Computed values

crystal & symmetry & system & method & remark & total moment difference M_tot(host) − M_tot(host + one H atom) [μ_B] \\
\hline
La1 Ni8 Pr1 Ru2 & Pmmm & hydrogen interstitial & r²SCAN & 4f moments left out & 1.26 \\